Simulation summary

r2SCAN predicts that trigonal CaHfF6 (space group P-31c, trigonal) has a volume of 16.2 Å³ per atom. r2SCAN+rVV10 predicts that MnNi3N (space group Pmmm) has a volume of 10.4 Å³ per atom. r2SCAN predicts that tetragonal ThNi5Be4Si4 (space group I4/mcm, tetragonal) has a volume of 11.8 Å³ per atom. r2SCAN predicts that monoclinic Na2Li2PbO4 (space group C2/m, monoclinic) has a volume of 11.1 Å³ per atom. r2SCAN+U predicts that monoclinic SrYMnFeO6 (space group Pc, monoclinic) has a volume of 11.2 Å³ per atom. r2SCAN gives monoclinic La2YZr2Si4 (space group Pc, monoclinic) a volume of 22.9 Å³ per atom. r2SCAN gives monoclinic Cr2VS4 (space group C2/m, monoclinic) a volume of 16.8 Å³ per atom. r2SCAN gives trigonal Ta2H (space group P-3m1, trigonal) a volume of 12.9 Å³ per atom.